Computed values

When ordered Hf0.5Zr0.5NF (P-4m2) (+1% [110] uniaxial strain) is calculated with DFT-PBE, the energy relative to the unstrained cell is 1.052 meV/atom and the uniaxial stress, positive in tension is 3.970 GPa.

When ordered Sn0.5Si0.25Ge0.25O2 (P1) (biaxially strained by -0.8% in the (010) plane) is calculated with DFT-PBEsol, the energy relative to the unstrained cell is 0.308 meV/atom and the mean in-plane stress, positive in tension is -0.333 GPa.

When WZ AlAs (biaxially strained by +3.6% in the (10-10) plane, cell otherwise fixed) is calculated with DFT-r2SCAN, the energy relative to the unstrained cell is 31.86 meV/atom and the mean in-plane stress, positive in tension is 5.739 GPa.

When ZnSe (biaxially strained by +3.6% in the (001) plane, cell otherwise fixed) is calculated with PET-MAD-S 1.6 (machine-learned potential), the energy relative to the unstrained cell is 22.82 meV/atom and the mean in-plane stress, positive in tension is 4.131 GPa.

When Fe4Pt3Pd (Cmmm) (biaxially strained by +0.5% in the (010) plane) is calculated with EAM (force field), the energy relative to the unstrained cell is 0.580 meV/atom and the mean in-plane stress, positive in tension is 1.439 GPa.

When ordered Ge0.5Si2.5N4 (I-4) (biaxially strained by -2% in the (110) plane) is calculated with GFN1-xTB (tight binding), the energy relative to the unstrained cell is 10.68 meV/atom and the mean in-plane stress, positive in tension is -8.194 GPa.

We ran GFN1-xTB (tight binding) on alpha-Si3N4 (biaxially strained by +1.5% in the (0001) plane, cell otherwise fixed) and found that its energy relative to the unstrained cell is 6.821 meV/atom and its mean in-plane stress, positive in tension is 6.214 GPa.

When monoclinic ZrO2 (P2_1/c) (biaxially strained by -2.25% in the (010) plane, cell otherwise fixed) is calculated with PET-OMat-S (machine-learned potential), the energy relative to the unstrained cell is 13.00 meV/atom and the mean in-plane stress, positive in tension is -7.647 GPa.